Simulation summary

[rMS-RPBEl] Cs2Sr2PAs (P4mm), -2.25% biaxial strain in the (001) plane, other dimensions held: calculated band gap = 1.68 eV
[HISS] C4H8N2O2Se (P-1), under 1.5 GPa pressure (remark: doubtful): mean electron effective mass = 2.55 m_e
[SCAN] AgZn2Au (P4/mmm): formation energy = -0.15 eV/atom
[DFT-PBEsol] Cs6AgAuSe2 (P-6m2): volume = 54.1 Å³/atom